Relaxed structures from a DFT study of Hf on Si's site near the interface of HfO2 on Si(001)

They can include metastable forms and reference structures, such as a clean host or a free molecule. Learned potentials proposed many of the starting structures, and made any amorphous part.

A periodic cell (H4Hf40O90Si103), relaxed in r2SCAN:
237
Lattice="10.8885 0 0 0 10.8885 0 -0.3885 -0.5417 31.6355" pbc="T T T"
O 1.775 9.523 0.009
O 1.231 4.185 0.245
Si 0.503 10.521 0.325
Si 5.349 10.555 0.426
Si 7.064 8.727 0.471
Si 2.475 3.146 0.554
Si 7.465 3.344 0.634
Si 0.02 5.228 0.634
Si 5.84 5.122 0.703
Si 2.576 8.263 0.722
O 8.306 9.554 1.27
Si 6.299 1.534 1.517
Si 1.329 1.405 1.688
Si 9.329 4.074 1.919
Si 4.007 4.222 1.926
Si 1.201 6.803 1.936
Si 9.932 9.726 1.925
Si 6.649 6.906 1.956
Si 3.981 9.535 2.045
Hf 7.893 -0.002 2.888
Si 2.557 0.065 3.234
Si 10.746 2.638 3.159
Si 5.212 2.719 3.245
Si 2.61 5.502 3.282
Si 8.077 5.543 3.276
Si 10.768 8.1 3.336
Si 5.28 8.132 3.4
Si 1.211 4.061 4.526
Si 9.403 1.329 4.59
Si 3.91 1.365 4.646
Si 6.667 4.092 4.557
Si 1.219 9.557 4.618
Si 3.896 6.809 4.714
Si 9.391 6.814 4.712
Si 6.648 9.492 4.722
Si 8.049 2.73 5.923
Si 5.279 0.004 6
Si 10.726 -0.003 5.979
Si 2.543 2.736 5.965
Si 5.298 5.413 5.981
Si 10.776 5.41 5.967
Si 2.553 8.201 6.017
Si 8.02 8.161 6.049
Si 1.198 1.357 7.324
Si 6.667 1.379 7.316
Si 3.92 4.071 7.346
Si 9.38 4.078 7.315
Si 1.206 6.798 7.354
Si 6.653 6.782 7.351
Si 3.925 9.541 7.361
Si 9.381 9.534 7.371
Si 2.556 0.008 8.683
Si 8 0.003 8.706
Si 5.29 2.706 8.696
Si 10.728 2.718 8.676
Si 2.572 5.439 8.717
Si 8.032 5.435 8.675
Si 5.28 8.151 8.687
Si 10.722 8.15 8.716
Si 9.377 1.37 10.044
Si 6.668 4.094 10.02
Si 1.22 9.523 10.035
Si 3.902 1.345 10.053
Si 1.191 4.063 10.064
Si 3.946 6.796 10.07
Si 9.362 6.777 10.071
Si 6.619 9.512 10.056
Si -0.129 0.009 11.374
Si 5.234 -0.025 11.413
Si 2.549 2.696 11.429
Si 8.026 2.759 11.378
Si 5.312 5.414 11.409
Si 10.73 5.423 11.437
Si 7.951 8.109 11.401
Si 2.571 8.166 11.398
Si 9.359 9.512 12.62
Si 6.587 1.438 12.653
Si 1.197 1.338 12.822
Si 3.942 4.051 12.755
Si 9.37 4.07 12.821
Si 6.625 6.743 12.838
Si 1.247 6.785 12.752
Si 3.886 9.497 12.82
Si 7.987 0.059 13.834
Si 10.691 8.158 13.982
Si 2.648 5.428 14.121
Si 2.54 -0.022 14.217
Si -0.127 2.735 14.195
Si 5.271 2.704 14.154
Si 7.995 5.376 14.228
Si 5.215 8.092 14.171
Si 6.681 9.603 15.165
Si 9.235 1.332 15.326
Si 9.468 6.771 15.427
Si 1.311 4.102 15.533
Si 1.119 9.426 15.454
Si 3.961 1.311 15.583
Si 6.595 4.025 15.627
Si 3.917 6.734 15.669
Si 8.099 8.337 16.438
Si 10.31 10.597 16.564
Si 0.334 5.872 16.732
Si 1.975 7.624 16.685
Si 5.549 -0.012 16.759
Si 7.676 2.296 16.815
Si 2.904 2.967 16.902
Si 5.138 5.202 17.114
O 9.163 9.481 17.203
O 6.952 7.631 17.31
O 6.629 1.108 17.351
O 4.027 4.014 17.6
O 10.553 0.426 18.027
H 8.37 2.841 18.007
O 4.99 9.882 17.957
H 2.135 8.054 18.091
O -0.024 5.41 18.237
O 2.342 2.334 18.305
O 5.73 5.75 18.541
Hf 5.96 7.985 19.023
Hf 9.192 10.222 19.307
Hf 0.962 1.384 19.445
O 7.7 8.955 19.381
O 1.649 10.285 19.516
O 3.894 7.88 19.554
Hf 3.652 9.984 19.683
O 10.542 2.824 19.772
O 8.542 6.127 19.816
O 8.046 0.891 19.881
O 4.282 1.053 19.91
O 5.939 2.997 20.009
Hf 10.082 4.841 19.96
Hf 3.894 3.164 20.134
O 10.1 8.727 20.273
O 2.448 4.547 20.445
Hf 6.806 4.945 20.425
O 8.469 3.754 20.639
O 5.475 9.731 20.599
O 10.456 0.364 20.776
Hf 6.201 0.927 20.752
O 6.499 7.124 20.75
O 4.786 5.05 21.016
O 2.041 1.951 21.054
Hf 3.306 6.606 21.102
Hf 8.376 7.831 21.157
Hf 9.177 1.995 21.373
Hf 0.83 9.561 21.45
O 0.332 5.256 21.522
O 1.494 7.627 21.539
O 2.918 10.052 21.612
O 7.653 9.84 21.844
O 7.28 1.93 22.185
O 3.997 2.876 22.181
Hf 1.645 3.789 22.255
O 4.393 7.655 22.295
O 9.122 6.305 22.383
O -0.252 2.817 22.544
O 6.874 4.886 22.477
O 5.214 0.465 22.612
Hf 3.179 0.861 22.699
Hf 5.702 9.086 22.694
O 10.164 8.698 22.819
O 3 5.429 22.89
Hf 0.145 6.741 22.969
O 1.024 -0.266 23.244
Hf 4.967 4.506 23.164
O 7.408 7.924 23.229
O 9.189 0.763 23.4
O 2.022 2.243 23.661
Hf 8.61 9.734 23.694
O 0.842 5.021 24.04
Hf 7.836 5.96 23.986
Hf 0.187 1.477 24.071
Hf 6.784 1.455 24.103
O 1.613 7.718 24.298
O 6.674 10.331 24.343
O 5.83 3.165 24.375
O 3.267 -0.24 24.46
O 5.727 5.946 24.463
O 4.952 8.579 24.692
O 9.919 6.625 24.813
Hf 2.581 5.99 24.918
O 3.63 4.247 25.026
O 8.53 4.381 25.231
Hf 1.603 9.57 25.215
O 0.246 2.856 25.528
O 5.176 1.259 25.65
O 8.804 9.595 25.691
O 0.702 0.404 25.775
O 7.98 1.495 25.783
Hf 10.518 4.798 25.763
O 7.646 7.012 25.799
Hf 4.699 10.234 25.867
Hf 5.668 7.219 25.998
Hf 4.416 2.994 26.287
O 3.679 6.816 26.419
O 1.417 5.669 26.538
Hf 9.39 7.747 26.542
O 0.294 8.729 26.643
O 2.979 9.477 26.743
Hf 7.837 3.251 26.909
O 5.965 4.116 26.874
O 6.176 9.155 26.972
Hf 8.001 -0.16 27.311
Hf 0.499 1.817 27.339
O 2.568 2.647 27.303
O 9.822 3.388 27.381
O 9.909 5.99 27.513
O 9.801 0.504 27.853
O 4.467 0.215 27.974
O 6.164 6.672 28.043
O 7.083 1.646 28.062
Hf 2.452 6.685 28.111
O 8.903 8.882 28.187
O 1.417 0.197 28.519
O 3.744 5.205 28.564
Hf -0.113 9.69 28.643
O 4.782 2.892 28.844
O 7.829 4.294 28.752
Hf 3.025 9.883 28.812
Hf 5.865 4.83 28.871
O 1.531 8.418 28.929
Hf 10.225 4.643 29.021
O 4.119 8.151 28.964
Hf 6.099 8.448 28.975
O 0.608 2.958 29.076
Hf 2.59 3.57 29.122
O 1.306 5.356 29.183
O 6.894 10.35 29.155
Hf 5.62 1.073 29.298
O 4.393 -0.452 30.514
O 10.311 10.174 30.523
O 7.022 7.739 30.605
O 2.838 2.41 30.756
H 7.354 2.549 30.797
O 5.339 5.012 30.778
O 9.818 5.159 30.889
H 2.913 6.971 31.291

A periodic cell (H4Hf40O90Si103, charge -1, net moment 1 μB), relaxed in r2SCAN:
237
Lattice="10.8885 0 0 0 10.8885 0 -0.3885 -0.5417 31.6355" pbc="T T T"
O 1.631 9.484 0.046
O 1.265 4.15 0.285
Si 0.338 10.47 0.355
Si 5.685 10.356 0.501
Si 2.491 3.076 0.559
Si 7.564 3.297 0.607
Si 7.515 8.692 0.572
Si 5.917 5.099 0.728
Si 0.036 5.173 0.661
Si 2.523 8.251 0.681
Si 5.845 1.76 0.965
Si 9.488 9.579 1.623
Si 1.327 1.321 1.703
Si 4.053 4.177 1.923
Si 1.162 6.815 1.936
Si 9.367 3.997 1.993
Si 6.767 6.885 1.974
Si 4.052 9.437 1.972
Hf 7.957 0.765 2.421
Si 2.647 0.015 3.182
Si 10.814 2.584 3.207
Si 5.36 2.676 3.188
Si 2.594 5.476 3.247
Si 10.668 8.235 3.187
Si 8.109 5.489 3.322
Si 5.218 7.969 3.361
O 6.955 10.388 3.378
Si 1.237 4.055 4.522
Si 1.211 9.558 4.532
Si 3.977 1.361 4.576
Si 9.374 1.358 4.581
Si 6.685 4.076 4.582
Si 9.435 6.863 4.644
Si 6.471 9.431 4.644
Si 3.854 6.731 4.723
Si 10.735 0.009 5.915
Si 2.598 2.728 5.917
Si 8.075 2.748 5.946
Si 10.793 5.441 5.93
Si 8.035 8.227 5.936
Si 5.268 0.007 6.006
Si 5.309 5.41 5.986
Si 2.529 8.197 5.965
Si 1.206 1.374 7.271
Si 6.687 1.376 7.307
Si 3.94 4.063 7.339
Si 9.389 4.127 7.302
Si 1.215 6.804 7.338
Si 6.656 6.854 7.287
Si 3.894 9.542 7.334
Si 9.394 9.548 7.322
Si 10.747 2.748 8.638
Si 8.03 5.498 8.635
Si 2.545 0.026 8.657
Si 8.022 0.006 8.687
Si 5.308 2.706 8.686
Si 2.586 5.445 8.697
Si 5.28 8.179 8.66
Si 10.722 8.164 8.686
Si 3.906 1.352 10.034
Si 9.394 1.394 10.012
Si 1.202 4.078 10.047
Si 6.68 4.127 9.985
Si 3.957 6.811 10.047
Si 1.216 9.539 10.013
Si 6.623 9.531 10.038
Si 9.362 6.806 10.055
Si 8.038 2.786 11.347
Si -0.123 0.03 11.356
Si 5.242 -0.005 11.4
Si 2.559 2.71 11.413
Si 5.321 5.431 11.391
Si 10.734 5.442 11.415
Si 7.954 8.131 11.389
Si 2.577 8.183 11.373
Si 6.596 1.467 12.634
Si 9.36 9.539 12.608
Si 3.949 4.069 12.74
Si 1.252 6.804 12.734
Si 1.205 1.355 12.809
Si 9.377 4.089 12.805
Si 6.631 6.761 12.825
Si 3.892 9.512 12.803
Si 7.99 0.084 13.826
Si 10.695 8.18 13.967
Si 5.28 2.726 14.144
Si 2.653 5.447 14.107
Si 2.547 -0.005 14.206
Si -0.12 2.754 14.183
Si 8.002 5.394 14.217
Si 5.22 8.109 14.159
Si 6.684 9.623 15.158
Si 9.243 1.352 15.321
Si 9.473 6.792 15.417
Si 1.122 9.444 15.446
Si 1.318 4.121 15.524
Si 3.969 1.329 15.573
Si 6.6 4.047 15.622
Si 3.923 6.75 15.659
Si 8.102 8.356 16.434
Si 10.315 -0.274 16.564
Si 0.337 5.889 16.726
Si 1.981 7.642 16.677
Si 5.554 0.005 16.758
Si 7.682 2.315 16.807
Si 2.91 2.981 16.896
Si 5.142 5.22 17.116
O 9.166 9.499 17.203
O 6.637 1.126 17.343
O 6.961 7.655 17.317
O 4.031 4.03 17.59
O 10.561 0.437 18.029
H 8.372 2.859 18.003
O 4.998 9.901 17.96
H 2.151 8.072 18.082
O -0.027 5.428 18.231
O 2.34 2.339 18.29
O 5.73 5.768 18.546
Hf 5.968 7.996 19.035
Hf 9.201 10.236 19.312
O 7.705 8.972 19.396
Hf 0.973 1.401 19.452
O 1.659 10.3 19.523
O 3.902 7.894 19.569
Hf 3.665 10.002 19.694
O 10.545 2.837 19.768
O 8.548 6.141 19.831
O 8.053 0.9 19.892
O 4.303 1.069 19.92
O 5.954 3.014 20.033
Hf 10.087 4.854 19.96
Hf 3.912 3.179 20.172
O 10.101 8.742 20.285
O 2.46 4.565 20.458
Hf 6.813 4.956 20.458
O 5.479 9.74 20.616
O 8.481 3.769 20.66
O 10.466 0.377 20.78
Hf 6.213 0.924 20.78
O 6.503 7.133 20.761
O 4.795 5.066 21.043
O 2.055 1.971 21.054
Hf 3.319 6.623 21.126
Hf 8.374 7.85 21.176
Hf 9.184 2.006 21.385
O 0.33 5.274 21.522
O 1.501 7.641 21.545
Hf 0.841 9.574 21.457
O 2.93 10.067 21.619
O 7.641 9.865 21.867
O 7.293 1.939 22.21
O 4.009 2.888 22.204
Hf 1.647 3.808 22.265
O 4.398 7.674 22.325
O 9.117 6.33 22.399
O -0.245 2.829 22.543
O 6.878 4.897 22.508
O 5.22 0.476 22.632
Hf 3.184 0.87 22.723
Hf 5.699 9.108 22.743
O 10.173 8.723 22.831
O 3.007 5.435 22.908
Hf 0.144 6.754 22.982
O 1.052 -0.248 23.243
Hf 4.973 4.525 23.212
O 7.411 7.949 23.25
O 9.205 0.771 23.409
O 2.025 2.262 23.663
Hf 8.615 9.746 23.714
O 0.835 5.029 24.038
Hf 7.834 5.984 24.022
Hf 0.195 1.49 24.077
Hf 6.796 1.475 24.136
O 1.621 7.723 24.294
O 5.82 3.163 24.405
O 6.677 10.358 24.375
O 3.3 -0.223 24.477
O 5.738 5.967 24.502
O 4.979 8.594 24.743
O 9.918 6.639 24.821
Hf 2.581 5.988 24.938
O 3.641 4.256 25.064
O 8.528 4.397 25.241
Hf 1.611 9.576 25.213
O 0.242 2.867 25.527
O 5.201 1.274 25.749
O 8.8 9.602 25.701
O 0.716 0.416 25.765
O 7.991 1.523 25.8
Hf 10.519 4.81 25.773
O 7.652 7.024 25.84
Hf 4.717 10.246 25.917
Hf 5.678 7.233 26.083
Hf 4.434 3.016 26.361
O 3.67 6.822 26.42
O 1.416 5.654 26.546
Hf 9.411 7.763 26.567
O 0.31 8.745 26.607
O 2.978 9.509 26.755
Hf 7.845 3.278 26.939
O 5.988 4.175 26.887
O 6.163 9.166 27.031
Hf 8.017 -0.141 27.326
Hf 0.511 1.823 27.338
O 2.562 2.64 27.305
O 9.835 3.41 27.384
O 9.926 6.005 27.526
O 9.815 0.531 27.841
O 4.499 0.155 28.116
O 7.111 1.685 28.1
Hf 2.468 6.675 28.137
O 6.132 6.736 28.134
O 8.947 8.905 28.191
O 1.44 0.197 28.503
O 3.753 5.169 28.555
Hf -0.113 9.724 28.672
O 4.788 2.863 28.792
O 7.846 4.331 28.759
Hf 3.009 9.83 28.799
Hf 5.88 4.878 28.885
O 4.009 8.058 28.868
O 1.471 8.406 28.929
Hf 10.245 4.644 29.035
O 7 -0.498 29.148
O 0.607 2.95 29.079
Hf 2.596 3.541 29.134
Hf 6.011 8.562 29.102
O 1.322 5.338 29.215
Hf 5.696 1.09 29.386
O 4.792 9.931 30.492
O 10.312 10.286 30.507
O 7.024 7.765 30.616
O 2.794 2.334 30.729
H 7.573 2.637 30.79
O 5.371 4.947 30.798
O 9.818 5.08 30.917
H 2.797 6.979 31.196

A periodic cell (H4Hf40O90Si103, charge +2), relaxed in HSE06:
237
Lattice="10.8885 0 0 0 10.8885 0 -0.3885 -0.5417 31.6355" pbc="T T T"
O 1.692 9.511 0.06
O 1.35 4.188 0.322
O 6.8 9.671 0.266
Si 0.37 10.444 0.318
Si 7.761 8.325 0.393
Si 2.493 3.028 0.557
Si 0.134 5.248 0.616
Si 2.723 8.392 0.654
Si 5.902 0.027 0.813
Si 6.022 4.833 0.782
Si 7.73 3.11 1.015
Si 9.576 9.346 1.533
Si 1.277 1.326 1.684
Si 1.437 6.795 1.832
Si 4.151 3.964 1.947
Si 6.761 6.78 1.897
Si 4.166 9.684 1.941
Si 9.499 4.197 2.032
Si 7.124 1.299 2.454
Si 2.649 0.104 3.186
Si -0.037 2.69 3.165
Si 2.738 5.4 3.233
Si -0.004 8.062 3.175
Si 5.317 8.101 3.237
Si 5.43 2.639 3.443
Si 8.127 5.559 3.351
Hf 9.053 9.865 4.034
Si 9.21 1.591 4.402
Si 1.271 4.099 4.543
Si 1.233 9.613 4.512
Si 6.536 9.593 4.539
Si 3.914 6.848 4.621
Si 3.917 1.395 4.694
Si 6.667 4.212 4.663
Si 9.457 6.886 4.691
Si 10.7 0.09 5.915
Si 2.527 8.213 5.942
Si 5.257 0.008 6.003
Si 2.577 2.799 5.98
Si 7.993 2.82 5.989
Si -0.072 5.461 5.957
Si 5.259 5.516 5.993
Si 7.984 8.226 6.008
Si 6.644 1.393 7.312
Si 1.179 1.456 7.292
Si 9.404 4.141 7.304
Si 1.226 6.834 7.338
Si 6.619 6.847 7.345
Si 3.889 9.542 7.319
Si 9.355 9.602 7.333
Si 3.929 4.132 7.362
Si 2.516 0.026 8.623
Si 8.026 5.49 8.64
Si 7.984 0.051 8.701
Si 5.282 2.742 8.684
Si 10.709 2.771 8.677
Si 2.569 5.481 8.721
Si 5.253 8.206 8.683
Si 10.719 8.19 8.664
Si 3.865 1.381 10.004
Si 9.362 1.413 10.033
Si 6.66 4.138 9.991
Si 9.346 6.83 10.033
Si 1.192 9.564 10.002
Si 6.598 9.557 10.041
Si 1.184 4.104 10.054
Si 3.939 6.832 10.066
Si 5.199 0.017 11.378
Si 10.739 0.043 11.351
Si 2.53 2.722 11.403
Si 8.009 2.803 11.355
Si 5.299 5.441 11.39
Si 10.707 5.464 11.405
Si 7.927 8.141 11.371
Si 2.547 8.204 11.367
Si 6.557 1.479 12.616
Si 9.334 9.542 12.588
Si 3.925 4.074 12.723
Si 1.227 6.815 12.721
Si 1.177 1.368 12.796
Si 9.351 4.108 12.794
Si 6.61 6.772 12.811
Si 3.861 9.532 12.787
Si 7.953 0.084 13.794
Si 10.663 8.181 13.945
Si 5.248 2.731 14.125
Si 2.625 5.448 14.082
Si 5.188 8.117 14.13
Si 2.516 0.005 14.186
Si -0.151 2.764 14.162
Si 7.973 5.403 14.2
Si 6.648 9.626 15.13
Si 9.209 1.351 15.283
Si 9.444 6.798 15.394
Si 1.092 9.444 15.41
Si 3.938 1.335 15.544
Si 1.289 4.124 15.496
Si 6.571 4.05 15.592
Si 3.897 6.749 15.622
Si 8.066 8.361 16.406
Si 10.283 -0.276 16.527
Si 1.955 7.64 16.631
Si 5.513 0.006 16.729
Si 0.309 5.89 16.693
Si 7.647 2.311 16.767
Si 2.879 2.982 16.87
Si 5.113 5.22 17.082
O 9.135 9.5 17.16
O 6.598 1.129 17.288
O 6.921 7.677 17.286
O 3.997 4.038 17.532
O 4.952 9.914 17.929
O 10.545 0.424 17.988
H 8.345 2.844 17.959
H 2.145 8.074 18.03
O -0.058 5.418 18.187
O 2.324 2.324 18.256
O 5.708 5.761 18.506
Hf 5.944 7.984 19.024
Hf 9.192 10.206 19.274
Hf 0.959 1.374 19.421
O 7.696 8.944 19.385
O 3.869 7.866 19.542
O 1.629 10.274 19.493
Hf 3.631 9.97 19.669
O 10.535 2.813 19.751
O 8.531 6.122 19.819
O 8.037 0.855 19.859
O 4.272 1.035 19.935
Hf 10.066 4.831 19.919
O 5.925 2.983 20.003
Hf 3.895 3.146 20.171
O 10.083 8.715 20.256
Hf 6.786 4.932 20.425
O 2.437 4.532 20.458
O 8.458 3.745 20.602
O 5.452 9.699 20.576
O 10.449 0.352 20.744
Hf 6.196 0.88 20.743
O 6.483 7.11 20.739
O 2.042 1.95 21.026
O 4.77 5.026 21.019
Hf 3.285 6.574 21.095
Hf 8.364 7.815 21.146
Hf 9.164 1.987 21.329
Hf 0.806 9.531 21.424
O 0.29 5.231 21.503
O 1.464 7.601 21.544
O 2.887 10.045 21.591
O 7.582 9.831 21.872
O 7.277 1.907 22.15
O 4.006 2.84 22.2
Hf 1.603 3.762 22.241
O 4.358 7.634 22.282
O 9.08 6.295 22.39
O -0.276 2.77 22.529
O 6.849 4.892 22.47
O 5.219 0.436 22.61
Hf 3.179 0.843 22.678
Hf 5.665 9.044 22.696
O 10.111 8.673 22.793
O 2.992 5.383 22.898
Hf 0.102 6.712 22.96
Hf 4.969 4.47 23.191
O 7.374 7.914 23.248
O 0.997 -0.344 23.252
O 9.155 0.724 23.403
O 1.988 2.192 23.623
Hf 8.572 9.699 23.691
Hf 0.163 1.418 24.044
O 0.808 4.986 24.015
Hf 7.776 5.958 23.992
Hf 6.762 1.447 24.059
O 1.579 7.654 24.311
O 3.277 -0.297 24.425
O 5.936 3.183 24.376
O 6.607 10.316 24.412
O 5.673 5.93 24.485
O 4.942 8.508 24.703
O 9.868 6.591 24.806
Hf 2.561 5.908 24.898
O 3.621 4.17 25.058
Hf 1.614 9.533 25.149
O 8.489 4.355 25.185
O 0.196 2.79 25.502
O 5.112 1.286 25.619
Hf 10.452 4.728 25.718
O 8.781 9.542 25.684
O 0.711 0.35 25.755
O 7.935 1.462 25.77
Hf 4.797 10.21 25.789
O 7.583 6.945 25.866
Hf 5.603 7.175 26.077
Hf 4.343 2.939 26.395
O 1.357 5.52 26.491
O 3.59 6.722 26.477
Hf 9.355 7.7 26.526
O 0.288 8.675 26.66
O 3.064 9.379 26.651
Hf 7.749 3.251 26.836
O 5.89 4.149 26.893
O 6.134 9.12 27.026
Hf 7.987 -0.149 27.278
Hf 0.451 1.767 27.314
O 2.464 2.632 27.329
O 9.739 3.318 27.325
O 9.884 5.927 27.484
O 9.807 0.417 27.833
O 4.436 0.281 28.024
O 7.118 1.693 28.06
Hf 2.221 6.486 28.057
O 5.926 6.707 28.144
O 8.874 8.821 28.188
O 1.411 0.118 28.486
Hf -0.113 9.627 28.6
Hf 3.038 9.807 28.574
O 4.697 2.899 28.743
O 7.798 4.32 28.708
O 3.613 5.213 28.764
Hf 5.793 4.819 28.882
O 1.635 8.298 28.875
Hf 10.028 4.54 28.987
O 6.956 -0.486 29.112
O 0.481 2.864 29.08
Hf 6.343 8.47 29.12
Hf 2.462 3.498 29.162
O 1.141 5.226 29.171
Hf 5.652 1.117 29.307
O 4.468 8.793 29.553
O 7.382 7.337 30.487
O 10.296 10.137 30.484
O 2.774 2.293 30.74
O 5.54 4.612 30.847
O 9.831 5.06 30.914
O 5.22 0.511 31.236
H 3.004 7.099 31.197
H 7.665 2.086 31.264

A periodic cell (H4Hf40O90Si103, charge +1, net moment 1 μB), relaxed in HSE06:
237
Lattice="10.8885 0 0 0 10.8885 0 -0.3885 -0.5417 31.6355" pbc="T T T"
O 1.257 4.239 0.325
Si 0.511 10.459 0.283
Si 2.434 3.122 0.598
Si 0.038 5.289 0.648
Si 7.778 8.444 0.598
Si 5.894 5.097 0.736
Si 2.687 8.368 0.688
Si 5.673 0.119 0.84
Si 7.534 3.364 0.809
O 7.084 9.974 0.979
Si 9.949 9.003 1.439
Si 1.274 1.359 1.722
Si 4.027 4.212 1.942
Si 1.241 6.925 1.9
Si 9.398 4.143 1.994
Si 6.737 6.862 2.016
Si 4.122 9.614 2.008
Si 6.639 1.732 2.185
Hf 8.193 10.594 2.781
Si 2.635 0.095 3.221
Si 10.748 2.642 3.203
Si 2.623 5.537 3.281
Si 8.111 5.537 3.378
Si 5.344 8.175 3.387
Si 10.804 8.168 3.428
Si 5.201 2.912 3.499
Si 1.235 4.078 4.539
Si 9.343 1.335 4.578
Si 1.278 9.644 4.639
Si 3.91 1.405 4.707
Si 6.688 4.211 4.734
Si 3.932 6.856 4.7
Si 6.722 9.55 4.694
Si 9.425 6.84 4.765
Si 5.323 0.037 5.997
Si 10.741 0.066 5.983
Si 8.049 2.741 5.971
Si 2.549 2.776 6.011
Si 10.81 5.424 5.991
Si 2.577 8.232 6.014
Si 5.301 5.524 6.074
Si 8.048 8.211 6.071
Si 9.405 4.093 7.329
Si 1.2 1.405 7.355
Si 6.68 1.396 7.35
Si 3.934 4.114 7.377
Si 1.236 6.824 7.362
Si 6.673 6.867 7.406
Si 3.959 9.57 7.351
Si 9.417 9.578 7.378
Si 2.578 0.036 8.671
Si 8.022 0.025 8.723
Si 5.301 2.734 8.711
Si 10.738 2.752 8.71
Si 2.583 5.471 8.741
Si 8.048 5.463 8.674
Si 5.289 8.21 8.725
Si 10.743 8.176 8.714
Si 6.683 4.124 10.02
Si 1.241 9.548 10.026
Si 3.91 1.369 10.054
Si 9.384 1.398 10.059
Si 1.202 4.096 10.081
Si 3.959 6.829 10.083
Si 9.379 6.802 10.067
Si 6.634 9.554 10.08
Si -0.116 0.028 11.365
Si 5.239 0.008 11.421
Si 2.555 2.716 11.427
Si 8.031 2.785 11.38
Si 5.321 5.436 11.406
Si 10.735 5.45 11.441
Si 7.959 8.124 11.395
Si 2.576 8.192 11.398
Si 9.366 9.53 12.603
Si 6.587 1.47 12.651
Si 3.949 4.07 12.743
Si 1.253 6.807 12.748
Si 1.201 1.357 12.813
Si 9.374 4.093 12.816
Si 6.633 6.762 12.83
Si 3.89 9.52 12.814
Si 7.985 0.072 13.81
Si 10.689 8.175 13.964
Si 5.269 2.725 14.145
Si 2.649 5.44 14.104
Si 2.539 -0.005 14.203
Si -0.127 2.749 14.18
Si 7.994 5.39 14.216
Si 5.214 8.104 14.153
Si 6.674 9.618 15.142
Si 9.23 1.342 15.298
Si 9.464 6.788 15.403
Si 1.117 9.437 15.428
Si 1.31 4.115 15.511
Si 3.957 1.328 15.561
Si 6.592 4.04 15.61
Si 3.917 6.742 15.643
Si 8.088 8.348 16.41
Si 10.302 10.602 16.53
Si 1.971 7.631 16.647
Si 5.536 -0.001 16.734
Si 0.327 5.883 16.698
Si 7.666 2.3 16.781
Si 2.899 2.978 16.882
Si 5.13 5.209 17.09
O 9.155 9.49 17.174
O 6.618 1.118 17.314
O 6.944 7.66 17.294
O 4.018 4.027 17.573
O 4.971 9.902 17.937
O 10.549 0.425 17.994
H 8.361 2.835 17.975
H 2.138 8.06 18.051
O -0.044 5.417 18.197
O 2.345 2.333 18.283
O 5.726 5.756 18.515
Hf 5.947 7.986 19.006
Hf 9.188 10.211 19.265
Hf 0.954 1.374 19.41
O 7.69 8.951 19.38
O 3.872 7.866 19.531
O 1.63 10.275 19.488
O 10.534 2.814 19.75
Hf 3.631 9.967 19.657
O 8.529 6.126 19.808
O 8.037 0.862 19.857
O 4.262 1.035 19.929
Hf 10.063 4.832 19.911
O 5.915 2.981 19.995
Hf 3.88 3.149 20.123
O 10.082 8.719 20.243
O 2.428 4.534 20.439
Hf 6.781 4.938 20.4
O 8.45 3.746 20.586
O 5.446 9.707 20.575
O 10.447 0.353 20.74
Hf 6.19 0.895 20.728
O 6.482 7.119 20.731
O 2.029 1.945 21.023
O 4.762 5.032 20.993
Hf 3.276 6.576 21.07
Hf 8.362 7.817 21.131
Hf 9.162 1.99 21.321
Hf 0.802 9.534 21.411
O 0.292 5.23 21.494
O 1.458 7.602 21.524
O 2.883 10.044 21.584
O 7.581 9.833 21.856
O 7.273 1.915 22.14
O 3.981 2.856 22.172
Hf 1.608 3.761 22.227
O 4.355 7.629 22.262
O 6.842 4.892 22.448
O 9.078 6.29 22.373
O 10.61 2.778 22.523
O 5.213 0.453 22.596
Hf 3.176 0.853 22.652
Hf 5.661 9.042 22.67
O 10.101 8.668 22.776
O 2.982 5.394 22.875
Hf 0.098 6.71 22.943
O 0.978 -0.343 23.241
Hf 4.956 4.478 23.152
O 7.37 7.913 23.228
O 9.157 0.728 23.382
O 1.986 2.192 23.617
Hf 8.566 9.706 23.668
Hf 0.159 1.426 24.035
Hf 6.748 1.454 24.043
O 0.807 4.987 24.005
Hf 7.776 5.954 23.968
O 5.897 3.183 24.345
O 1.571 7.661 24.285
O 3.26 -0.287 24.404
O 6.604 10.321 24.387
O 5.667 5.929 24.458
O 4.922 8.517 24.668
O 9.867 6.583 24.788
Hf 2.552 5.925 24.872
O 3.598 4.178 25.023
Hf 1.597 9.54 25.132
O 8.481 4.355 25.176
O 0.197 2.797 25.498
O 5.103 1.288 25.594
O 0.703 0.359 25.745
O 7.933 1.476 25.742
Hf 10.446 4.729 25.711
O 8.78 9.545 25.661
O 7.582 6.955 25.826
Hf 4.769 10.217 25.766
Hf 5.6 7.183 26.029
Hf 4.326 2.951 26.343
O 3.592 6.74 26.444
O 1.35 5.545 26.472
Hf 9.354 7.699 26.503
O 0.277 8.68 26.623
O 3.037 9.394 26.639
Hf 7.746 3.254 26.84
O 5.871 4.117 26.876
O 6.127 9.12 26.961
Hf 7.988 -0.143 27.237
Hf 0.45 1.771 27.31
O 2.48 2.625 27.328
O 9.735 3.328 27.326
O 9.874 5.929 27.476
O 9.797 0.422 27.817
O 4.436 0.261 27.972
O 7.118 1.683 28.026
Hf 2.224 6.503 28.029
O 5.992 6.681 28.093
O 8.877 8.805 28.169
O 1.395 0.13 28.472
Hf -0.125 9.627 28.587
Hf 3.02 9.812 28.571
O 7.775 4.317 28.714
O 3.61 5.193 28.663
O 4.712 2.895 28.824
O 1.601 8.309 28.835
Hf 5.768 4.818 28.871
Hf 10.045 4.552 28.994
Hf 6.298 8.47 29.027
O 6.962 10.386 29.049
O 0.486 2.877 29.07
Hf 2.466 3.511 29.163
O 1.15 5.243 29.158
Hf 5.646 1.092 29.265
O 4.412 8.656 29.419
O 10.33 10.116 30.482
O 7.183 7.714 30.669
O 2.748 2.378 30.788
O 5.397 4.955 30.811
O 9.79 5.107 30.899
O 5.056 0.143 30.982
H 7.357 2.326 31.027
H 2.961 6.999 31.28
O 1.5 9.079 31.598
